Simulation summary

Cd3Cu2Cl8 (C2/m, no. 12) / r2SCAN+rVV10 / magnetic moment 0.00 μB/atom
Cd4OF6 (P42/nmc, no. 137) / DFT-r2SCAN / formation energy -2.27 eV/atom